1. initially bare tetragonal SrTiO3(001), SrO-ended, after adsorbing 7.4 HBr per nm², 1.21 nm² cell: r2SCAN+rVV10 (remark: a rebuilt layer, which a real surface needn't reach) initial-state mean Bader charge of the surface oxygen atoms that go on to bond 1 added H -1.38 e, average Bader charge on surface O atoms with 1 added H, after surface modification -1.33 e, mean length of the intact back bonds to Sr, Ti before the modification (surface O bonded to 1 H of the added atoms) 2.440 Å, mean length of the intact back bonds to Sr, Ti after the modification (surface O bonded to 1 H of the added atoms) 2.463 Å
2. initially bare NiSi(010), in the setting Pnma, whose b is the shortest axis, after adsorbing 14.2 S per nm², 1.13 nm² cell: r2SCAN+rVV10 (remark: a rebuilt layer, which a real surface needn't reach; the starting surface has a lower form) initial-state mean Bader charge of the surface silicon atoms that go on to bond 1 added S 0.29 e, average Bader charge on surface Si atoms with 1 added S, after surface modification 0.97 e, mean bond distance ⟨r⟩ before surface treatment for the surviving backbonds to Ni and Si of a surface Si atom to which the treatment attaches 1 S 2.365 angstrom, post-modification mean length of intact back-bonds to Ni and Si at surface Si sites with 1 added S 2.305 angstrom